Simulation summary

## bare W(110), reaction Mo(CO)6 → Mo(CO)5* + CO* at a full inhibitor layer of hexafluoroacetylacetone (enol) (bound by Hhfac → C5HO2F6* + ½ H2; 2.0 per nm²), 1.48 nm² cell
optB88-vdW//r2SCAN+rVV10 results
remark: not checked against measurements; the inhibitors move aside, over an unknown barrier
reaction energy to the adsorbed products, relative to the separated reactants: -0.59 eV